{"formula": "gas-phase reaction Fe(MeCp)2 → Fe(MeCp) + MeCp", "xc": "a collision-limit estimate on ωB97M(2)//PBE0-D3(BJ)", "remark": "not checked against measurements; far from the other functionals; a ground state's spin is unsure", "log10 of an upper bound on the high-pressure rate constant in s⁻¹ (200 °C)": -46.1, "log10 of an upper bound on the high-pressure rate constant in s⁻¹ (300 °C)": -34.1, "log10 of an upper bound on the high-pressure rate constant in s⁻¹ (400 °C)": -25.7}
{"formula": "a-SiO2 (4.1 OH/nm²)", "case": "surface O atom (bonded to 2 Si, and to Al of the adsorbate; 1.0 Å below the adsorbate-free surface's top heavy atom) beside intact adsorbed AlMe2(OiPr), coverage 0.69 per nm²", "xc": "r2SCAN on r2SCAN+rVV10 geometries", "remark": "one small patch, and a learned potential made the glass; the surface is metastable, as it has a lower form; at best metastable, as a reacted form is lower", "Bader charge of O (ground state) [e]": -1.64, "Bader charge of O (with the core hole, counting its charge) [e]": -0.95}
{"formula": "thermal ALD cycle IrH(CO)4 / purge / O3 / purge for Ir on Ir(111)", "case": "doses: 10 Pa for 2 s then 100 Pa for 10 s, with 5 s purges", "xc": "a mean-field microkinetic model on RPBE//rev-vdW-DF2 (worse than guessing on published processes)", "remark": "this model missed its lab check; the model has no sink for the precursor's carbon, so any that stays limits growth; no sign that the precursor is stable; saturation is unsure, as dense layers rebuild the surface", "highest temperature of the ALD window (scanned from 50 to 400 °C) [°C]": 75}
{"formula": "clean W(110) surface", "case": "reaction [C5H7O2]* + Mo(NMe2)4 → NMe2* + [C5H7O2]Mo(NMe2)3* (Mo(NMe2)4 = tetrakis(dimethylamido)molybdenum) at a full inhibitor layer of acetylacetone (enol) (bound by Hacac → C5H7O2* + ½ H2; 2.7 per nm²), 1.48 nm² cell", "xc": "r2SCAN+rVV10", "remark": "not checked against measurements; from a constrained structure, not a true saddle", "transition-state energy (relative to the separated reactants) [eV]": 3.61, "activation barrier (from the adsorbed state) [eV]": 4.34}
{"formula": "aqueous oxidation of the Si-Si bond of SiH(GeH3)2-SiH3 (a cluster model of SiGe) by HO2⁻", "case": "3 further explicit waters, etchant at 1 mol/L, multistep oxidation", "xc": "B3LYP-D4/C-PCM", "remark": "this method missed its lab check", "Gibbs energy rise at 25 °C (between the two points that set ωB97M-V's barrier) [kJ/mol]": 61.3}
{"formula": "amorphous Si3N4, surface groups: 4.3 NH2/nm² + 4.3 NH/nm²", "case": "reaction AsH3 → AsH2* + H* (with the H going to the surface's N, opening one of the surface's Si-N bonds), 1.16 nm² cell", "xc": "r2SCAN+rVV10", "remark": "not checked against measurements; its edge-sharing tetrahedra may be unusually reactive; one patch of a glass that a learned potential made; the slab has a lower form", "reaction energy (from the separated reactants to the adsorbed products) [eV]": -0.15}
{"formula": "H⁻ production by DEA to gas-phase InHI2 with InI2 as the neutral fragment", "xc": "r2SCAN-D4//ωB97X-D3(BJ)", "remark": "not checked against measurements", "thermochemical threshold energy at 0 K [eV]": 1.88}
{"formula": "RuAl", "sg": "No. 221", "case": "point defect Ni_Ru", "xc": "r2SCAN + defect scattering theory", "remark": "not checked against measurements", "residual resistivity in the dilute limit [μΩ cm per at.%]": 1.92}
{"formula": "isolated Pt adatom on Ta(110)", "xc": "transition-state theory on PBEsol with r2SCAN+rVV10's prefactor", "remark": "the same calculation in r2SCAN+rVV10 missed its lab check on barriers", "rate per path of hopping in the easiest direction (25 °C) [s⁻¹]": 4.9, "rate per path of hopping in the easiest direction (100 °C) [s⁻¹]": 930, "rate per path of hopping in the easiest direction (250 °C) [s⁻¹]": 370000, "rate per path of hopping in the easiest direction (400 °C) [s⁻¹]": 1e+07}
{"formula": "C_Al defect in the topmost plane of the Al-terminated (110) surface of Al3Ti", "case": "C relaxes off the site", "xc": "rev-vdW-DF2", "remark": "this method missed its lab check on pure metals", "substitution energy (C taken from gaseous CH4 minus 2 H2, Al returned to solid Al) [eV]": 2.96, "segregation energy (from the like site 5.4 Å deep, negative if this site is favored) [eV]": -0.41}
{"formula": "Nb", "sg": "No. 229", "case": "freestanding 0.5-nm-thick (100)-oriented thin film, 3 atomic layers, 300 K, current along [001]", "xc": "PBEsol + non-self-consistent spin-orbit coupling on rescaled r2SCAN geometries", "remark": "not checked against measurements", "ballistic conductance per width [G₀/nm]": 6.89, "ballistic conductance per cross-sectional area [×10¹⁵ S/m²]": 1.08, "ratio to the bulk's ballistic conductance per area": 0.549, "ratio to the bulk's conductivity (at the same constant relaxation time)": 0.509}
{"formula": "gaseous B(CH2Ph)Cl2⁻", "case": "doublet, anion of: (benzyl)dichloroborane", "xc": "ωB97X-D3(BJ)", "B-C distance (center to ligand) [Å]": 1.616, "B-Cl distance (center to ligand) [Å]": 1.864, "C-B-Cl angle [degrees]": 114, "Cl-B-Cl angle [degrees]": 112}
{"formula": "2H-MoTe2", "sg": "No. 194", "case": "point defect Sb_Mo", "xc": "HSE06", "distance from the Sb atom to its nearest neighbour, Te (charge +1) [Å]": 2.79, "displacement of the Sb atom from the lattice site (charge +1) [Å]": 0.82, "distance from the Sb atom to its nearest neighbour, Te (charge 0) [Å]": 2.78, "displacement of the Sb atom from the lattice site (charge 0) [Å]": 0.79, "distance from the Sb atom to its nearest neighbour, Te (charge -1) [Å]": 2.82, "displacement of the Sb atom from the lattice site (charge -1) [Å]": 0.50}
{"formula": "CH2C(CH)NC(CH3)NC(CH2)CH2 adsorbed on Ni-terminated δ-Ni2Si(100) (axes b < a < c)", "xc": "optB88-vdW//rev-vdW-DF2", "remark": "the same calculation in rev-vdW-DF2 missed its lab check", "formation energy (against CH4(g), NH3(g) and H2(g)) [eV]": 8.26}
{"formula": "initially bare Pt(111), after adsorbing 1.2 O per nm²", "case": "reaction O(g) → O(surface), 0.80 nm² cell", "xc": "rev-vdW-DF2//r2SCAN+rVV10", "remark": "r2SCAN+rVV10 missed its lab check; r2SCAN+rVV10's magnetism here may be an artefact", "mean reaction energy (from zero up to this coverage) [eV]": -4.38}
{"formula": "amorphous InGaZnO4 (cooled at 270 K/ps)", "case": "O atom (bonded to 2 In and 2 Zn at 2.05 to 2.13 Å), defect-free, quenched sample 5", "xc": "LAK on r2SCAN geometries", "remark": "such values missed their lab check; a learned potential made the glass", "quadrupole coupling C_Q of ¹⁷O [MHz]": 2.57}
{"formula": "diamond cubic Si", "sg": "No. 227", "case": "point defect Nb_Si, charge 0, spin 1/2, about D2d symmetry, nucleus: Si with 4 Si at 2.35 to 2.36 Å, 7.7 Å from the atom with the most spin, mean of 8 alike", "xc": "PBEsol on HSE06 geometries", "net spin on the atom (in its Voronoi cell) [electrons]": 0.001}
{"formula": "wurtzite CoO(0001) with 5.7 bridging OH per nm² (a model of cobalt's native oxide)", "case": "bis(ethylcyclopentadienyl)ruthenium adsorbed on a full inhibitor layer of acetic acid (bound by AcOH + OH* → C2H3O2* + H2O; 5.7 per nm²), less one molecule per cell,, 1.40 nm² cell", "xc": "HSE06-D3(BJ)//r2SCAN+rVV10", "remark": "not checked against measurements", "molecular adsorption energy (negative if bound) [eV]": -0.80}
{"formula": "CoCl2(10-14)", "case": "reaction Co* + 2 Cl* + CH3CN(g) → Co vacancy + CoCl2(CH3CN)(g) at a top Co atom (originally bonded to 5 Cl), 1.49 nm² cell", "xc": "HSE06-D3(BJ)//r2SCAN+rVV10", "remark": "not checked against measurements", "overall reaction energy per atom removed [eV]": 2.10}
{"formula": "bare Rh(111)", "case": "surface Rh atom (bonded to 9 Rh, and to F of the adsorbate; 0.1 Å above the adsorbate-free surface's top heavy atom; one of 3 alike) beside intact adsorbed TiF4, coverage 1.01 per nm²", "xc": "r2SCAN+rVV10", "shortest bond length Rh-Rh [Å]": 2.66, "longest bond length Rh-Rh [Å]": 2.73, "bond length Rh-F (to the adsorbate) [Å]": 2.19}
{"formula": "amorphous phase of Hf2Si2O5N2", "case": "reaction Si-N + NH3 → Si-NH2 + H-N of one molecule with one Si-N bond, at one 1.72 Å bond picked as typical, with the attacked Si bonded to 2 O and 2 N, and the leaving N to 3 Si at angles of 109° and 128° to the bond, at the transition state", "xc": "r2SCAN+rVV10", "remark": "a learned potential made the glass; other bonds change too; the attacked bond doesn't fully break", "imaginary wavenumber with the rest of the glass held still [cm-1]": 1242, "distance from the attacked Si to the leaving N [Å]": 1.85, "distance from the attacked Si to the molecule's N [Å]": 1.91, "distance from the molecule's N to the transferred H [Å]": 1.43, "distance from the leaving N to the transferred H [Å]": 1.25}
{"formula": "c-In2O3", "case": "point defect Zn_In, charge +1, spin 1, on the In site with 6 O at a mean 2.19 Å, about C2 symmetry, nucleus: O with 3 In at 2.16 to 2.27 Å, with the most spin, mean of 2 alike", "xc": "r2SCAN on HSE06 geometries", "remark": "a lower, rearranged state exists; in a test radical the isotropic part was over 25% off the all-electron value", "isotropic ¹⁷O hyperfine coupling a [MHz]": -41.7, "axial ¹⁷O hyperfine coupling b (A∥ = a + 2b) [MHz]": -51.6}
{"formula": "hydroxylated m-HfO2(-111) slab with 2.3 singly coordinated and 2.3 bridge-bonded OH groups per nm² of surface", "case": "O atom (in C9H24HfN3O3; bonded to 2 O, and to Hf of the surface) of the adsorbed product of the step O-Hf(NEtMe)3* + O3 → O-Hf(NEtMe)2(NMeCHMe-OOOH)* (earlier: Hf(NEtMe)4 binds at O-H and loses NEtMe as HNEtMe), coverage 0.76 per nm²", "xc": "PBEsol ΔSCF on r2SCAN+rVV10 geometries", "remark": "its lab check passed, but had no case like this; the product may have lower forms; less sure, as electrons probably drifted into a level that the hole pulls down", "core-level O 1s binding energy (from the vacuum level of the adsorbate-free surface, calibrated to one measured line) [eV]": 540.45, "core-level O 1s binding-energy shift (relative to the substrate's own line) [eV]": 5.10}
{"formula": "the reaction SiIN(CH3)2* → SiN(CH3)2* + I* on Si-terminated C49-TiSi2(021) (axes a < c < b)", "xc": "rev-vdW-DF2", "remark": "this method missed its lab check", "activation barrier from the adsorbed reactant [eV]": 0.32}